Computed values

| Compound | Symmetry | Method | Result |
|---|---|---|---|
| MgIr | Cmmm, orthorhombic | DFT (r2SCAN) | average QTAIM atomic volume of Mg 5.0 Å3; average QTAIM atomic volume of Ir 25.2 Å3 |
| La₄Sb₃O₄ | Amm2, orthorhombic | DFT (r2SCAN) | average QTAIM atomic volume of La 20.8 Å3; average QTAIM atomic volume of Sb 39.2 Å3; average QTAIM atomic volume of O 14.7 Å3 |
| NH₄VO₂(SO₄)·3H₂O | P2₁, monoclinic | r2SCAN+rVV10 | average QTAIM atomic volume of N 14.1 Å3; average QTAIM atomic volume of H 2.0 Å3; average QTAIM atomic volume of V 6.7 Å3; average QTAIM atomic volume of S 3.5 Å3; average QTAIM atomic volume of O 15.7 Å3 |
| Pb₂MnNpS₅ | Cmc2₁, orthorhombic | DFT (r2SCAN) | average QTAIM atomic volume of Pb 25.0 Å3; average QTAIM atomic volume of Mn 13.0 Å3; average QTAIM atomic volume of Np 19.1 Å3; average QTAIM atomic volume of S 28.2 Å3 |
| VBr₂ | P3̄m1, trigonal | r2SCAN+U+rVV10 | average QTAIM atomic volume of V 12.1 Å3; average QTAIM atomic volume of Br 32.3 Å3 |
| Ag₃NbCl₈ | C222, orthorhombic | r2SCAN+rVV10 | average QTAIM atomic volume of Ag 20.8 Å3; average QTAIM atomic volume of Nb 10.9 Å3; average QTAIM atomic volume of Cl 28.7 Å3 |
| palmierite (K₂Pb(SO₄)₂) | - | DFT (r2SCAN) | average QTAIM atomic volume of K 17.7 Å3; average QTAIM atomic volume of Pb 20.6 Å3; average QTAIM atomic volume of S 3.5 Å3; average QTAIM atomic volume of O 14.8 Å3 |
| C14H13CuN5O2 | P-1 | r2SCAN+rVV10 | average QTAIM atomic volume of Cu 11.7 Å3; average QTAIM atomic volume of C 9.3 Å3; average QTAIM atomic volume of O 14.2 Å3; average QTAIM atomic volume of N 13.6 Å3; average QTAIM atomic volume of H 6.3 Å3 |
| BaMgAgSb₂ | I4̄m2, tetragonal | r2SCAN+rVV10 | average QTAIM atomic volume of Ba 28.8 Å3; average QTAIM atomic volume of Mg 7.2 Å3; average QTAIM atomic volume of Ag 25.2 Å3; average QTAIM atomic volume of Sb 40.3 Å3 |
| Na₃PaU₂Te₆ | C2/m, monoclinic | r2SCAN+rVV10 | average QTAIM atomic volume of Na 10.0 Å3; average QTAIM atomic volume of Pa 24.1 Å3; average QTAIM atomic volume of U 24.5 Å3; average QTAIM atomic volume of Te 46.6 Å3 |
| LaY₃ | Cmcm, orthorhombic | DFT (r2SCAN) | average QTAIM atomic volume of La 37.1 Å3; average QTAIM atomic volume of Y 33.6 Å3 |
| BaCuCr₂O₈ | P1̄, triclinic | r2SCAN+U | average QTAIM atomic volume of Ba 23.7 Å3; average QTAIM atomic volume of Cu 8.9 Å3; average QTAIM atomic volume of Cr 7.0 Å3; average QTAIM atomic volume of O 14.2 Å3 |
| TeOF₂ | Pnna, orthorhombic | r2SCAN+rVV10 | average QTAIM atomic volume of Te 17.1 Å3; average QTAIM atomic volume of O 14.8 Å3; average QTAIM atomic volume of F 14.8 Å3 |
| AgMn3(BO3)4 | R32 | r2SCAN+U | average QTAIM atomic volume of Ag 16.1 Å3; average QTAIM atomic volume of Mn 7.2 Å3; average QTAIM atomic volume of B 1.5 Å3; average QTAIM atomic volume of O 12.4 Å3 |
| Mg₄SnSe₆ | Cc, monoclinic | r2SCAN+rVV10 | average QTAIM atomic volume of Mg 7.1 Å3; average QTAIM atomic volume of Sn 20.0 Å3; average QTAIM atomic volume of Se 40.7 Å3 |
| C₁₀H₁₈P₂Sn | C2/c, monoclinic | r2SCAN+rVV10 | average QTAIM atomic volume of Sn 32.8 Å3; average QTAIM atomic volume of C 9.5 Å3; average QTAIM atomic volume of P 23.0 Å3; average QTAIM atomic volume of H 7.0 Å3 |
| HfNiZn2 | Cmcm | DFT (r2SCAN) | average QTAIM atomic volume of Hf 14.8 Å3; average QTAIM atomic volume of Ni 14.9 Å3; average QTAIM atomic volume of Zn 14.6 Å3 |
| NbON | P1, triclinic | DFT (r2SCAN) | average QTAIM atomic volume of Nb 9.2 Å3; average QTAIM atomic volume of O 11.4 Å3; average QTAIM atomic volume of N 11.6 Å3 |
| Nb₃SI₇ | P2₁/c, monoclinic | r2SCAN+rVV10 | average QTAIM atomic volume of Nb 14.7 Å3; average QTAIM atomic volume of S 26.8 Å3; average QTAIM atomic volume of I 43.8 Å3 |
| TiSbS2 | R-3m | DFT (r2SCAN) | average QTAIM atomic volume of Ti 9.0 Å3; average QTAIM atomic volume of Sb 28.4 Å3; average QTAIM atomic volume of S 23.2 Å3 |
| Mn3FeTe6 | R3 | DFT (r2SCAN) | average QTAIM atomic volume of Mn 13.0 Å3; average QTAIM atomic volume of Fe 13.0 Å3; average QTAIM atomic volume of Te 34.7 Å3 |
| Hf5Ru6Sb | Immm | DFT (r2SCAN) | average QTAIM atomic volume of Hf 12.7 Å3; average QTAIM atomic volume of Ru 19.8 Å3; average QTAIM atomic volume of Sb 18.5 Å3 |
| KTaI3Cl3 | R3m | r2SCAN+rVV10 | average QTAIM atomic volume of K 24.6 Å3; average QTAIM atomic volume of Ta 12.3 Å3; average QTAIM atomic volume of I 48.1 Å3; average QTAIM atomic volume of Cl 33.4 Å3 |
| Au10Ga2Bi | P-1 | DFT (r2SCAN) | average QTAIM atomic volume of Au 20.0 Å3; average QTAIM atomic volume of Ga 12.5 Å3; average QTAIM atomic volume of Bi 24.5 Å3 |
| Ti₂V₄Ge₃C₃ | C2/c, monoclinic | DFT (r2SCAN) | average QTAIM atomic volume of Ti 9.0 Å3; average QTAIM atomic volume of V 9.1 Å3; average QTAIM atomic volume of Ge 19.2 Å3; average QTAIM atomic volume of C 11.4 Å3 |
| Ca₃Cu₃Ga₈ | Immm, orthorhombic | DFT (r2SCAN) | average QTAIM atomic volume of Ca 13.4 Å3; average QTAIM atomic volume of Cu 16.2 Å3; average QTAIM atomic volume of Ga 20.1 Å3 |
| Ca₂MgZn₃Al₄ | P4̄m2, tetragonal | DFT (r2SCAN) | average QTAIM atomic volume of Ca 14.7 Å3; average QTAIM atomic volume of Mg 7.2 Å3; average QTAIM atomic volume of Zn 26.8 Å3; average QTAIM atomic volume of Al 21.2 Å3 |
| Y3Sc2In3 | Immm | DFT (r2SCAN) | average QTAIM atomic volume of Y 19.2 Å3; average QTAIM atomic volume of Sc 17.9 Å3; average QTAIM atomic volume of In 36.7 Å3 |
| V₅Al | Cmmm, orthorhombic | DFT (r2SCAN) | average QTAIM atomic volume of V 13.7 Å3; average QTAIM atomic volume of Al 15.2 Å3 |
| MgSn₂ | R3̄m, rhombohedral | DFT (r2SCAN) | average QTAIM atomic volume of Mg 7.7 Å3; average QTAIM atomic volume of Sn 37.6 Å3 |
| PbCl2-type ThS2 | Pnma | DFT (r2SCAN) | average QTAIM atomic volume of Th 20.0 Å3; average QTAIM atomic volume of S 24.0 Å3 |
| La₄RhGe | C2/c, monoclinic | DFT (r2SCAN) | average QTAIM atomic volume of La 28.9 Å3; average QTAIM atomic volume of Rh 26.2 Å3; average QTAIM atomic volume of Ge 34.5 Å3 |